With r²SCAN, we obtain for LiTaO$_3$ (space group R3c) (LiNbO3-type structure, in hydrostatic tension) a volume change (at 0.8% mean linear strain) of 2.4 %, a volume change (at 2% mean linear strain) of 6.1 %, a volume change (at 4% mean linear strain) of 12.5 %, a volume change (at 4.5% mean linear strain) of 14.1 %, a volume change (at 5% mean linear strain) of 15.7 % and a volume change (at 5.4% mean linear strain) of 17.0 %.